Relaxed structures from a DFT study of Cd on Zn's site at the perfect basal screw dislocation in ZnO (P63mc)

They can include metastable forms and reference structures, such as a clean host or a free molecule. Learned potentials proposed many of the starting structures, and made any amorphous part.

The defect in the dipole's cell (CdO288Zn287, charge -2), relaxed in r2SCAN:
576
Lattice="16.8602 -15.5683 1.6174 16.7856 15.5684 -1.618 0 0 12.941" pbc="T T T"
O 23.57 7.48 -0.689
Zn 10.483 8.085 -0.65
O 12.35 7.471 -0.465
Zn 21.714 8.106 -0.48
O 21.715 10.084 -0.469
Zn 12.353 10.68 -0.48
O 21.718 4.886 -0.376
Zn 12.358 5.496 -0.393
O 17.965 7.485 -0.383
Zn 16.096 8.101 -0.379
O 16.099 10.076 -0.387
Zn 17.967 10.7 -0.381
O 16.104 4.884 -0.297
Zn 17.97 5.51 -0.29
O 17.963 12.675 -0.305
Zn 16.093 13.291 -0.3
O 12.335 2.277 -0.179
Zn 21.711 2.912 -0.195
O 17.955 2.29 -0.115
Zn 16.09 2.912 -0.116
O 16.136 -0.301 0.138
Zn 18.003 0.323 0.139
O 21.75 -0.309 0.203
Zn 12.381 0.317 0.198
O 3.933 2.286 0.205
Zn 30.131 2.906 0.152
O 17.999 -2.893 0.313
Zn 16.13 -2.273 0.302
Zn 23.599 0.322 0.309
O 26.465 2.207 0.279
O 12.388 -2.904 0.383
Zn 21.745 -2.282 0.408
O 10.537 -0.304 0.413
Zn 7.712 2.861 0.459
O 23.613 -2.879 0.622
Zn 10.529 -2.269 0.58
O 7.713 4.839 0.589
Zn 26.393 5.506 0.581
O 10.53 -5.491 0.668
Zn 23.619 -4.859 0.66
O 27.349 -5.505 0.947
Zn 24.516 8.08 0.94
Zn 6.796 -4.862 0.965
O 6.788 -2.881 1.008
Zn 27.353 -2.286 1.04
O 24.541 4.997 1.036
Zn 9.547 5.472 1.008
O 9.543 7.451 0.968
O 20.77 7.487 1.137
O 13.294 10.068 1.138
Zn 20.773 10.704 1.148
O 29.214 -2.915 1.232
Zn 4.927 -2.273 1.221
O 27.364 -0.327 1.217
O 13.3 4.876 1.224
Zn 20.777 5.512 1.239
O 15.159 7.479 1.238
Zn 13.29 8.093 1.153
Zn 18.904 8.105 1.235
O 18.906 10.081 1.236
Zn 15.16 10.693 1.232
Zn 6.781 0.35 1.287
O 9.485 2.244 1.256
O 18.91 4.889 1.326
Zn 15.164 5.504 1.32
O 15.157 12.667 1.316
Zn 18.901 13.297 1.314
O 4.936 -0.299 1.43
Zn 29.209 0.3 1.414
O 20.763 2.29 1.438
Cd 24.6 2.818 1.367
Zn 13.283 2.908 1.439
O 32.962 -0.305 1.481
Zn 1.183 0.323 1.49
O 15.148 2.288 1.499
Zn 18.898 2.915 1.497
O 15.209 -13.285 1.731
Zn 18.936 -12.652 1.745
O 13.332 -0.306 1.819
O 18.947 -0.298 1.758
Zn 15.193 0.319 1.754
Zn 20.818 0.335 1.819
O 29.221 2.262 1.785
Zn 4.878 2.915 1.825
O 18.947 -10.679 1.912
Zn 15.209 -10.064 1.911
O 15.194 -2.897 1.922
Zn 18.939 -2.27 1.929
Zn 27.39 2.894 1.929
O 13.345 -10.694 1.996
Zn 20.813 -10.058 2
O 15.2 -8.089 1.995
Zn 18.942 -7.468 2.004
O 18.941 -5.493 2.003
Zn 15.199 -4.871 2.003
O 20.8 -2.909 2.022
Zn 13.325 -2.276 1.998
O 24.586 -0.251 2.015
Zn 9.547 0.331 2.02
O 20.81 -8.083 2.104
Zn 13.331 -7.469 2.078
O 13.334 -5.495 2.096
Zn 20.811 -4.883 2.09
O 6.707 2.25 2.051
O 9.573 -2.893 2.201
Zn 24.559 -2.236 2.232
O 27.339 4.852 2.199
Zn 6.762 5.473 2.21
O 9.595 -8.084 2.256
Zn 24.551 -7.481 2.299
O 24.553 -5.502 2.278
Zn 9.585 -4.872 2.286
O 7.733 -5.5 2.581
Zn 26.405 -4.869 2.565
Zn 7.742 -2.253 2.632
O 10.504 4.854 2.625
O 23.564 7.493 2.569
Zn 10.483 8.086 2.583
O 26.387 -2.892 2.655
Zn 23.566 5.52 2.67
O 3.982 -2.888 2.836
Zn 26.365 0.331 2.826
Zn 12.358 5.496 2.841
O 12.349 7.471 2.77
Zn 21.705 8.113 2.758
O 16.099 10.077 2.848
O 21.713 10.089 2.767
Zn 12.349 10.688 2.754
Zn 30.147 -2.284 2.853
O 7.79 -0.28 2.863
Zn 10.481 2.893 2.874
O 16.102 4.884 2.937
O 21.707 4.894 2.867
Zn 17.969 5.51 2.942
O 17.965 7.485 2.852
Zn 16.096 8.102 2.856
Zn 17.967 10.701 2.854
O 17.963 12.675 2.93
Zn 16.093 13.293 2.935
O 30.158 -0.315 3.033
O 2.126 -0.299 3.104
Zn 3.991 0.334 3.055
Zn 32.018 0.314 3.1
O 23.402 2.183 3.075
O 12.336 2.277 3.055
O 17.954 2.291 3.116
Zn 16.088 2.912 3.116
Zn 21.62 2.928 3.102
O 18.002 -13.28 3.363
Zn 16.137 -12.659 3.353
O 16.135 -0.301 3.373
Zn 12.382 0.317 3.433
Zn 18.003 0.323 3.373
O 3.933 2.285 3.441
Zn 30.133 2.91 3.409
O 16.143 -10.687 3.529
Zn 18.009 -10.061 3.53
O 17.999 -2.895 3.547
Zn 16.13 -2.273 3.538
O 21.717 -0.336 3.451
O 26.274 2.273 3.515
O 21.752 -10.681 3.617
Zn 12.408 -10.065 3.615
O 18.004 -8.087 3.623
Zn 16.136 -7.466 3.612
O 16.137 -5.491 3.622
Zn 18.005 -4.869 3.62
O 12.388 -2.905 3.618
Zn 21.731 -2.301 3.645
O 10.538 -0.304 3.647
Zn 23.567 0.29 3.642
O 12.392 -8.093 3.696
Zn 21.757 -7.473 3.721
O 21.756 -5.494 3.712
Zn 12.392 -4.877 3.712
Zn 7.713 2.861 3.694
Zn 10.53 -2.268 3.814
O 7.713 4.839 3.823
Zn 26.366 5.468 3.816
O 23.612 -8.115 3.918
Zn 10.526 -7.472 3.883
O 10.53 -5.495 3.909
Zn 23.617 -4.859 3.894
O 23.607 -2.878 3.856
O 27.348 -5.504 4.178
Zn 6.795 -4.863 4.197
O 6.788 -2.881 4.243
Zn 9.547 5.473 4.242
O 9.543 7.452 4.202
Zn 24.519 8.101 4.183
Zn 27.345 -2.261 4.273
O 24.534 4.837 4.272
O 27.348 -0.292 4.438
O 20.766 7.491 4.377
Zn 13.289 8.095 4.386
O 13.293 10.07 4.369
Zn 20.774 10.702 4.387
O 29.202 -2.906 4.467
Zn 4.927 -2.274 4.457
Zn 6.782 0.351 4.521
O 9.486 2.243 4.491
Zn 24.513 2.865 4.526
O 13.3 4.876 4.458
Zn 20.765 5.519 4.487
O 15.158 7.48 4.473
Zn 18.899 8.108 4.472
O 18.905 10.083 4.472
Zn 15.158 10.695 4.466
O 15.154 12.67 4.55
Zn 18.902 13.297 4.549
Zn 29.201 0.315 4.645
O 18.899 4.893 4.564
Zn 15.164 5.505 4.554
O 4.938 -0.3 4.665
O 32.962 -0.304 4.716
Zn 1.183 0.322 4.725
O 15.148 2.288 4.734
O 20.701 2.277 4.718
Zn 13.282 2.908 4.674
Zn 18.857 2.922 4.752
O 15.206 -13.286 4.974
Zn 18.937 -12.652 4.982
O 18.926 -0.307 5
Zn 15.192 0.319 4.989
O 29.149 2.279 5.007
O 18.947 -10.68 5.148
Zn 15.209 -10.062 5.147
O 13.331 -0.307 5.054
Zn 20.792 0.324 5.061
Zn 4.879 2.915 5.06
O 13.344 -10.691 5.234
Zn 20.813 -10.058 5.235
O 15.2 -8.089 5.231
Zn 18.942 -7.467 5.239
O 18.94 -5.492 5.239
Zn 15.198 -4.872 5.238
O 15.193 -2.898 5.156
Zn 13.324 -2.276 5.234
Zn 18.933 -2.278 5.167
Zn 27.292 2.897 5.154
O 20.809 -8.084 5.339
Zn 13.331 -7.471 5.314
O 13.333 -5.498 5.332
Zn 20.811 -4.882 5.331
O 20.797 -2.907 5.272
O 24.603 -0.295 5.275
Zn 9.548 0.33 5.255
O 6.708 2.25 5.286
O 9.574 -2.888 5.436
O 27.326 4.855 5.436
Zn 6.762 5.473 5.444
O 9.579 -8.119 5.492
Zn 24.551 -7.48 5.533
O 24.554 -5.5 5.513
Zn 9.587 -4.863 5.523
Zn 24.56 -2.266 5.477
O 7.734 -5.489 5.819
Zn 26.409 -4.872 5.799
O 23.573 7.458 5.793
Zn 10.483 8.085 5.818
O 26.398 -2.896 5.887
Zn 7.741 -2.251 5.867
O 10.504 4.854 5.86
Zn 23.58 5.481 5.89
O 12.349 7.471 6.004
Zn 21.717 8.102 5.993
O 21.718 10.08 6.002
Zn 12.351 10.688 5.989
O 3.983 -2.89 6.073
Zn 30.145 -2.277 6.085
O 7.79 -0.278 6.098
Zn 26.363 0.333 6.074
O 23.51 2.241 6.141
Zn 10.48 2.893 6.109
O 21.713 4.886 6.097
Zn 12.357 5.496 6.076
O 17.963 7.487 6.09
Zn 16.094 8.103 6.092
O 16.098 10.078 6.082
Zn 17.966 10.701 6.09
O 16.098 4.885 6.174
Zn 17.964 5.514 6.184
O 17.963 12.676 6.165
Zn 16.093 13.294 6.168
O 2.128 -0.299 6.338
O 30.153 -0.306 6.258
Zn 3.992 0.335 6.289
Zn 32.016 0.318 6.332
O 12.336 2.278 6.29
Zn 21.681 2.913 6.306
O 17.935 2.288 6.37
Zn 16.074 2.914 6.359
O 18.002 -13.28 6.599
Zn 16.139 -12.656 6.591
O 16.127 -0.304 6.611
Zn 17.994 0.322 6.616
Zn 30.104 2.909 6.622
O 21.747 -0.309 6.683
Zn 12.382 0.317 6.668
O 3.935 2.286 6.675
O 16.144 -10.685 6.765
Zn 12.394 -10.07 6.849
Zn 18.01 -10.058 6.766
Zn 16.136 -7.466 6.848
O 17.995 -2.896 6.788
Zn 16.127 -2.275 6.774
O 26.302 2.258 6.785
O 21.753 -10.681 6.852
O 12.388 -8.096 6.929
O 18.005 -8.085 6.859
O 16.136 -5.492 6.858
O 21.755 -5.498 6.949
Zn 12.389 -4.88 6.947
Zn 18.004 -4.87 6.857
O 12.386 -2.907 6.853
Zn 21.743 -2.281 6.882
O 10.537 -0.303 6.883
Zn 23.591 0.342 6.853
Zn 7.713 2.862 6.93
Zn 21.756 -7.475 6.957
Zn 10.521 -7.482 7.11
O 10.527 -5.504 7.141
Zn 23.616 -4.868 7.133
O 23.606 -2.89 7.1
Zn 10.529 -2.266 7.05
O 7.713 4.84 7.059
Zn 26.373 5.475 7.058
O 23.613 -8.115 7.152
O 27.35 -5.506 7.413
Zn 6.794 -4.855 7.436
O 9.545 7.45 7.437
Zn 24.516 8.09 7.411
O 6.787 -2.877 7.479
Zn 27.351 -2.268 7.509
O 24.542 4.847 7.506
Zn 9.548 5.47 7.478
O 20.771 7.485 7.609
Zn 13.289 8.094 7.621
O 13.295 10.068 7.603
Zn 20.776 10.699 7.621
O 29.209 -2.907 7.701
Zn 4.926 -2.271 7.694
O 27.361 -0.302 7.671
O 9.486 2.245 7.727
Zn 24.545 2.871 7.687
O 13.298 4.876 7.694
Zn 20.773 5.511 7.716
O 15.158 7.48 7.709
Zn 18.905 8.106 7.707
O 18.906 10.082 7.706
Zn 15.16 10.695 7.701
Zn 6.781 0.351 7.757
O 18.905 4.89 7.797
Zn 15.161 5.506 7.792
O 15.16 12.669 7.784
Zn 18.902 13.296 7.785
O 4.937 -0.298 7.901
O 32.964 -0.302 7.945
Zn 29.208 0.315 7.882
O 20.739 2.283 7.925
Zn 13.277 2.909 7.912
Zn 1.185 0.323 7.958
O 15.14 2.287 7.976
Zn 18.885 2.917 7.978
O 15.186 -13.281 8.201
Zn 18.939 -12.651 8.216
O 18.941 -0.302 8.233
Zn 15.188 0.319 8.227
O 29.166 2.278 8.244
O 13.327 -0.308 8.291
Zn 20.805 0.332 8.294
Zn 4.879 2.915 8.296
O 18.948 -10.679 8.383
Zn 15.202 -10.063 8.38
O 15.191 -2.899 8.393
Zn 18.937 -2.274 8.402
Zn 27.313 2.9 8.401
O 13.338 -10.692 8.465
Zn 20.814 -10.059 8.471
O 15.198 -8.089 8.465
Zn 13.329 -7.471 8.545
Zn 18.944 -7.464 8.475
O 18.944 -5.489 8.475
Zn 15.197 -4.872 8.474
O 20.802 -2.897 8.504
Zn 13.322 -2.278 8.469
O 24.613 -0.285 8.492
Zn 9.547 0.333 8.491
O 6.708 2.25 8.521
O 20.81 -8.086 8.575
O 13.332 -5.498 8.566
Zn 20.813 -4.873 8.565
O 9.582 -8.114 8.728
O 24.556 -5.506 8.749
O 9.573 -2.892 8.671
Zn 24.563 -2.256 8.708
O 27.333 4.86 8.676
Zn 6.762 5.473 8.681
Zn 24.552 -7.486 8.769
Zn 9.585 -4.869 8.755
Zn 26.409 -4.875 9.033
O 23.574 7.459 9.025
O 7.732 -5.498 9.051
O 26.398 -2.899 9.121
Zn 7.743 -2.249 9.103
O 10.504 4.855 9.097
Zn 23.584 5.48 9.119
Zn 10.484 8.082 9.053
O 12.35 7.47 9.24
Zn 21.718 8.098 9.228
O 21.718 10.078 9.236
Zn 12.354 10.683 9.224
O 3.983 -2.892 9.307
Zn 30.151 -2.28 9.319
O 7.79 -0.277 9.334
Zn 26.376 0.333 9.302
O 23.53 2.249 9.306
Zn 10.479 2.893 9.347
O 21.717 4.888 9.332
Zn 12.357 5.495 9.313
O 17.965 7.485 9.323
Zn 16.096 8.102 9.327
O 16.099 10.077 9.318
Zn 17.967 10.7 9.325
O 16.101 4.884 9.408
Zn 17.967 5.511 9.415
O 17.964 12.675 9.401
Zn 16.094 13.293 9.405
O 30.167 -0.31 9.488
Zn 3.99 0.336 9.525
O 12.334 2.278 9.528
Zn 21.702 2.915 9.528
O 2.126 -0.299 9.573
Zn 32.026 0.318 9.566
O 17.946 2.289 9.595
Zn 16.084 2.913 9.59
O 18 -13.279 9.83
Zn 16.136 -12.655 9.813
O 16.132 -0.302 9.845
Zn 17.998 0.323 9.847
Zn 30.13 2.916 9.847
O 21.762 -0.301 9.915
Zn 12.38 0.317 9.905
O 3.933 2.287 9.91
O 16.144 -10.684 9.995
Zn 18.01 -10.058 9.999
O 17.997 -2.894 10.021
Zn 16.128 -2.274 10.008
O 26.319 2.254 10.021
O 21.753 -10.681 10.088
Zn 12.4 -10.066 10.084
O 18.005 -8.084 10.093
Zn 16.136 -7.465 10.081
O 16.137 -5.491 10.092
Zn 18.006 -4.869 10.092
O 12.386 -2.906 10.089
Zn 21.749 -2.274 10.116
O 10.536 -0.303 10.118
Zn 23.606 0.356 10.07
O 12.389 -8.092 10.164
Zn 21.756 -7.475 10.191
O 21.755 -5.497 10.182
Zn 12.39 -4.879 10.182
Zn 7.712 2.862 10.166
Zn 10.523 -7.477 10.345
O 23.609 -2.892 10.328
Zn 10.529 -2.267 10.284
O 7.713 4.84 10.295
Zn 26.373 5.482 10.294
O 23.613 -8.116 10.389
O 10.527 -5.499 10.375
Zn 23.617 -4.869 10.365
O 27.352 -5.508 10.647
Zn 24.517 8.099 10.64
Zn 6.794 -4.857 10.668
O 6.787 -2.878 10.712
Zn 27.359 -2.276 10.738
O 24.544 4.846 10.737
Zn 9.547 5.472 10.714
O 9.544 7.452 10.674
O 20.769 7.485 10.843
O 13.295 10.066 10.84
O 29.217 -2.913 10.935
Zn 4.925 -2.272 10.927
O 27.384 -0.312 10.891
Zn 24.556 2.868 10.882
O 13.3 4.876 10.93
Zn 20.774 5.511 10.949
O 15.16 7.478 10.944
Zn 13.29 8.091 10.857
Zn 18.904 8.105 10.941
O 18.906 10.081 10.941
Zn 15.16 10.694 10.937
Zn 20.775 10.7 10.853
Zn 6.781 0.351 10.993
O 9.485 2.243 10.963
O 18.906 4.892 11.032
Zn 15.165 5.503 11.027
O 15.159 12.668 11.021
Zn 18.902 13.296 11.02
O 4.936 -0.298 11.135
Zn 29.225 0.317 11.111
O 20.742 2.287 11.14
Zn 13.282 2.908 11.147
O 32.963 -0.304 11.184
Zn 1.184 0.323 11.195
O 15.147 2.288 11.209
Zn 18.889 2.919 11.206
O 15.206 -13.282 11.432
Zn 18.935 -12.652 11.449
O 13.33 -0.306 11.525
O 18.944 -0.301 11.464
Zn 15.191 0.319 11.461
Zn 20.807 0.337 11.52
O 29.206 2.278 11.467
Zn 4.877 2.915 11.531
O 18.946 -10.679 11.617
Zn 15.211 -10.06 11.614
O 15.193 -2.897 11.628
Zn 18.939 -2.273 11.635
Zn 27.355 2.911 11.608
O 13.347 -10.687 11.697
Zn 20.813 -10.058 11.706
O 15.201 -8.087 11.7
Zn 18.943 -7.464 11.71
O 18.944 -5.489 11.71
Zn 15.199 -4.871 11.709
O 20.804 -2.898 11.733
Zn 13.324 -2.276 11.704
O 24.641 -0.302 11.703
Zn 9.547 0.33 11.726
O 20.809 -8.085 11.81
Zn 13.333 -7.469 11.779
O 13.334 -5.495 11.801
Zn 20.814 -4.875 11.798
O 6.707 2.25 11.757
O 9.573 -2.888 11.906
Zn 24.573 -2.269 11.934
O 27.342 4.871 11.906
Zn 6.761 5.473 11.916
O 9.583 -8.107 11.962
Zn 24.551 -7.482 12.005
O 24.556 -5.502 11.985
Zn 9.587 -4.864 11.989
O 7.734 -5.49 12.284
Zn 26.412 -4.88 12.268
Zn 7.741 -2.251 12.338
O 10.504 4.854 12.331
Zn 23.58 5.498 12.339
O 26.407 -2.904 12.354
O 3.983 -2.892 12.542
Zn 26.412 0.317 12.52
O 23.515 2.207 12.464
Zn 30.149 -2.283 12.557
O 7.789 -0.279 12.569
Zn 10.48 2.893 12.581
O 30.16 -0.313 12.732
O 2.126 -0.3 12.81
Zn 3.99 0.335 12.761
Zn 32.021 0.315 12.805
O 18.003 -13.28 13.067
Zn 16.138 -12.657 13.052
O 16.144 -10.685 13.233
Zn 18.01 -10.059 13.235
O 21.752 -10.681 13.323
Zn 12.411 -10.062 13.318
O 18.004 -8.085 13.328
Zn 16.136 -7.465 13.318
O 16.137 -5.49 13.328
Zn 18.006 -4.867 13.327
O 12.395 -8.089 13.399
Zn 21.757 -7.473 13.425
O 21.759 -5.495 13.415
Zn 12.393 -4.876 13.417
O 23.613 -8.116 13.624
Zn 10.53 -7.468 13.576
